Calculated properties

* clean tungsten (110) surface, triethylaluminium adsorbed on a full inhibitor layer of aniline (bound by aniline → C6H6N* + ½ H2; 2.0 per nm²), less one molecule per cell,, 1.48 nm² cell, gas at 10 Pa: transition-state theory on optB88-vdW//r²SCAN+rVV10 (remark: not checked against measurements; with estimated vibrations) log10 of the equilibrium fractional coverage by the intact molecule, ignoring reactions (250 °C) 0.0